Simulation summary

formula, space group, system, functional, remark, result
"SiCl2I* -> SiClI* + Cl* on δ-Ni2Si(100) with Ni termination, in the b < a < c setting", -, -, r²SCAN+rVV10//rev-vdW-DF2, the same calculation in rev-vdW-DF2 missed its lab check; a bond is so stretched that an adsorbate may be little more than its pieces, transition-state energy relative to the adsorbed reactant 0.33 eV
wurtzite AlN doped with 8.33% B on the cation sites, -, "(0001) film, -1% biaxial strain, one Al44B4N48 SQS, lowest-barrier unconstrained switching path found, 48 f.u.", PBEsol, not checked against measurements, ferroelectric switching barrier 87.3 meV per formula unit
SiCl2OCH(CH2N(CH3)2)(CH3)* dissociation to SiCl2* + dmap* over NiSi(111) (Ni/Si termination), -, dmap: 1-dimethylamino-2-propoxide, rev-vdW-DF2, -, "length of the breaking O-Si bond in the transition state 2.24 Å; magnitude of the imaginary frequency at the transition state in the rigid-slab approximation 167 cm^-1; q_ads(TS), net Bader charge -0.58 e; ZPE correction to the forward barrier -0.01 eV"
intermediate in the aqueous cleavage of the Si-C bond of Si(OH)3-CH2SiH3 (a cluster model of SiC or SiCO) by OH⁻, -, "2 further explicit waters, etchant at 1 mol/L, associative path; at this point: adduct", B3LYP-D4/C-PCM, -, silicon–carbon separation along the bond to the leaving group 1.896 Å
O_3≡Si• center near the Si(110)/nitrided SiO2 interface, -, 6.1 Å into the a-SiO2 from interface 1, r²SCAN, one site in one model; the same calculation in HSE06 missed its lab check, "ε(+1/0) − E_VBM, Si 0.08 eV"
aluminum nitride AlN, "P63mc, no. 186", "ordered substitutional alloy with B occupying 1/6 of the Al sites, WZ structure, P31m Al5BN6 cell, charge state q = 0", r²SCAN, -, average cell edge a reduced to the host unit cell 3.024 Å; average lattice parameter c referred to the host unit cell 4.827 Å; volume change per B atom relative to the pure host -10.0 Å³
F adatom on Ir(211) precovered with 16.4 Si atoms per nm², -, A = 1.09 nm², rev-vdW-DF2, the surface itself rearranges; the layer is metastable, adsorbate net charge from Bader charge analysis -0.86 e; adsorbate-induced work function change 0.18 eV; highest adsorbate normal-mode frequency (harmonic approximation) 623 cm^-1
F/Mo(110) with 14.3 F atoms nm⁻² adsorbed on the originally clean surface, -, cell area 0.84 nm², rev-vdW-DF2//r²SCAN+rVV10, r2SCAN+rVV10 missed its lab check on level shifts, work function (WF) 6.04 eV; work function change upon surface modification 1.26 eV
OH adsorbed on N/Ti-terminated TiN(100), -, -, RPBE//rev-vdW-DF2, the same calculation in rev-vdW-DF2 missed its lab check, energy of formation from H2O(g) and H2(g) -0.67 eV
reaction SO2Cl2(g) + e⁻ → SO2Cl⁻(g) + Cl(g), -, -, PBE0-D3(BJ)//ωB97X-D3(BJ), not checked against measurements, thermochemical reaction threshold ΔE(0 K) -1.42 eV
Si dangling bond back-bonded to two N and one O near the Si4O5N2/Si(001) interface, -, 1.9 Å into the a-Si4O5N2 from interface 1, HISS, one site in one model; the same calculation in HSE06 missed its lab check, effective U for charge state 0 0.69 eV
an O vacancy holding two H in amorphous In-Ga-Zn oxide (In:Ga:Zn = 3:2:1), -, "8 sampled sites that can trap electrons, Fermi level at the conduction band minimum", HISS, a learned potential made the glass; not checked against measurements, fraction of sites with stable charge state +2 100 %
an extra Bi atom in fluorosilicate glass (SiOF) with 7% F, -, "charge +1, Fermi level at mid-gap, mean over cells' lowest sites", DD-PBE0 on r²SCAN geometries, not checked against measurements; the glass is a bond-switching model, solution energy relative to a free bismuth atom -0.01 eV
beta-SiC, -, "Hf_C, q = +2, Hf relaxed off-site to a vacancy–interstitial-like geometry, no electron–phonon scattering, defect density 1e20 cm⁻³", PBEsol (partly with r²SCAN force constants) + T-matrix and Boltzmann transport, "the same calculation in r2SCAN missed its lab check on dopants that give free carriers; the defect's scattering is probably a little low; may not be converged in the phonon mesh; from a small supercell, whose images affect the defect strongly", 200 K lattice thermal conductivity 132 W/(m·K); 400 K lattice thermal conductivity 91.6 W/(m·K); 600 K lattice thermal conductivity 72.5 W/(m·K)
gas-phase reaction WOI → WI + O, -, -, r²SCAN+rVV10//PBE0-D3(BJ), not checked against measurements, "heat of reaction, ΔH, at 298 K 726.5 kJ mol⁻¹"
diamond cubic Si, "Fd-3m, no. 227", "N_i–Ge_Si center, charge 0, Cs symmetry, local vibrational mode: the 2nd highest of 3 found about its light atoms", r²SCAN, further local modes may be missing, change in harmonic vibrational frequency on ¹⁵N labelling of the ¹⁴N atom of the defect -19.1 cm^-1